DFT results

single rhodium adatom on the hydrogen-terminated (111) surface of silicon (one hydrogen atom per top-layer atom); r²SCAN+rVV10 (remark: it lies within the top layers, so is no ordinary adatom; may depend on the cell and k-mesh); shortest adatom–Si bond length at the global-minimum site: 2.34 Å; elevation above the unadsorbed surface's outermost atom at the energetically lowest site: -1.41 Å; abs(m_s) of the adatom from Hirshfeld partitioning, lowest-energy adsorption site: 0.13 μ_B
anatase TiO₂ co-doped with 1 B and 1 Ta on Ti sites per 8 formula units, lowest-energy configuration found, zero stress, space group P1; r²SCAN+rVV10 (remark: not checked against measurements); fractional contribution of oxygen to the valence band edge: 0.97; fractional contribution of titanium to the conduction band edge: 0.93
amorphous InGaZnO₄ (a-InGaZnO₄), H atom (neighbours Ga at 1.67 Å (which has 4 O), In at 2.23 Å (5 O); nearest O at 2.58 and 2.61 Å) at an O vacancy holding one H (charge +1; as H on metal; the missing O was bonded to 1 In, 1 Ga and 1 Zn; nearest metals Ga at 2.0 Å, In at 2.3 Å, Zn at 2.5 Å, Ga at 2.8 Å and Ga at 3.2 Å); HSE06 on r²SCAN geometries (remark: such values missed their lab check, which had only other elements; a learned potential made the glass); ²H quadrupolar coupling constant (C_Q): 0.058 MHz; EFG tensor asymmetry: 0.15
coincidence interface of Ru(0001) with N-terminated wurtzite AlN(000-1), surface cell ratio 4:3, misorientation 30°, ε1 = 0.5% and ε2 = 0.5% in AlN; RPBE (remark: the same calculation in r2SCAN missed its lab check; an idealized interface); thermodynamic work of adhesion: 2.86 J m⁻²
hydrogen-terminated 4H-SiC(0001) with one Si-H bond per top-layer Si atom, etch step (*C)3SiF + HF(g) + H2O(g) → (*C)2SiF2 + *CH + H2O(g) (HF breaking the Si-C back bond, with H2O as the proton's relay), simulation cell of 0.98 nm²; r²SCAN+rVV10 (remark: on the hexagonally stacked one of this polytype's two terraces); change in outward dipole moment per cell after the reaction step and removal of any gaseous product, relative to the surface before the step: -0.03 e Å
indium arsenide [No. 216], intrinsic-type stacking fault on the (111) plane, p = 2×10²⁰ cm⁻³; LDA on r²SCAN geometries (remark: not checked against measurements); fault energy per unit area: 34.9 mJ/m²
SiCl4 adsorbed on bare α-Al2O3(1-102), coverage 0.82 per nm², intact; r²SCAN+rVV10 (remark: a bond of the surface opens); adsorption-induced deformation energy of the surface: 1.53 eV; deformation energy of the adsorbate: 2.99 eV; interaction energy between the distorted adsorbate and distorted surface: -6.49 eV; ΔE_c,nl on adsorption (nonlocal dispersion term): -0.49 eV; ΔZPVE upon adsorption: 0.03 eV; highest-frequency harmonic mode of the adsorbate: 848 cm⁻¹
[Ti(C₆H₄NO₂)(OH)₃(H₂O)] dissolved in water, distorted octahedral, singlet, ligand bound by 1 carboxyl O and 1 ring N; ligand, in any protonation state: picolinate; B3LYP-D4/C-PCM with no outer waters; Ti–O(carboxyl) bond length: 2.047 Å; Ti–N(ring) bond length: 2.259 Å; shortest distance from Ti to a coordinated hydroxide oxygen: 1.830 Å; longest Ti–OH bond: 1.852 Å; d(Ti–OH2): 2.283 Å
gas-phase reaction TiF4 + SiH4 → TiHF3 + SiH3F; CCSD(T)//PBE0-D3(BJ) (remark: not checked against measurements); enthalpy of activation at 298 K (one step, relative to separated reactants): 104.9 kJ mol⁻¹
amorphous In-Ga oxide (In:Ga = 1:5), 12 In atoms, defect-free, quenched sample 1; r2SCAN (remark: not checked against measurements; a learned potential made the glass); initial-state σ(ΔE_B) of In 1s across atoms: 0.32 eV; most negative deviation of the initial-state indium 1s binding energy from its mean: -0.58 eV; max. initial-state In 1s BE shift (vs. the mean of these In atoms): 0.42 eV
LuZn3 [Pnma], r2SCAN structure, axes b < a < c; r²SCAN+SOC; ρ₀λ product along a (constant mean free path approximation): 15.8 ×10⁻¹⁶ Ω m²; ρλ along the b axis at constant λ: 12.7 ×10⁻¹⁶ Ω m²; ρλ along the c axis at constant λ: 25.3 ×10⁻¹⁶ Ω m²; ρλ (constant λ, from direction-averaged σ): 16.5 ×10⁻¹⁶ Ω m²
the reaction Al(CH3)3F* + MoF5* → Al(CH3)2F* + Mo(CH3)F5* on Mo(110); r²SCAN+rVV10//rev-vdW-DF2 (remark: the same calculation in rev-vdW-DF2 missed its lab check; the barrier may be far too high, as the path may not begin at the reactant's lowest pose; only an estimate, as no saddle converged; a reactant or product has no intact minimum); barrier height from the separately adsorbed reactants: 1.61 eV
RuCl(CO)₂* → Ru(CO)₂* + Cl* on the Al-terminated RuAl(100) surface; RPBE//rev-vdW-DF2 (remark: this method puts whole depositions too far uphill); Δ_rE for separately adsorbed species: -0.52 eV
an extra Al atom in amorphous TiO2, charge +3, mean over cells; DD-PBE0 on r²SCAN geometries (remark: not checked against measurements; a learned potential made the glass); activation barrier for moving 10 Å from the ground-state site: 2.29 eV
Cu₅Sn₂Te₇ [No. 5], structure optimized with r2SCAN, axes chosen so that a > c > b; HSE06 + Boltzmann transport with a constant mean free path (remark: the same calculation in r2SCAN missed its lab check; without dispersion, so weakly bound layers or chains may lie too far apart); ordinary Hall coefficient R_0 in the weak-field limit at 295 K, averaged over directions (negative for electron-like carriers): 17.5 ×10⁻¹⁰ m³/C
gas-phase dissociative electron attachment e⁻ + ZnCl(StBu) → ZnCl⁻ + StBu; PBE0-D3(BJ)//ωB97X-D3(BJ) (remark: not checked against measurements); thermodynamic threshold (T = 0 K): 1.26 eV